When hexagonal Ti4ZnInN2 in P-6m2 (-3% uniaxial strain along [1-100], other dimensions held) is calculated with PET-MAD-S 1.6 (machine-learned potential), the E(ε) − E(0) is 10.40 meV per atom and the uniaxial stress σ (positive in tension) is -8.280 GPa.